Q: What does r2SCAN+rVV10 with HSE06 band edges give for Os(0001) on NaTaO3(120) (orthorhombic perovskite structure)?
A: The electron barrier is 0.81 eV.

Q: What does r2SCAN with HSE06 band edges give for the interface between RhSi and Si (111), with As segregation (remark: this method failed its lab check)?
A: The electron barrier is 0.22 eV and the hole barrier is 0.90 eV.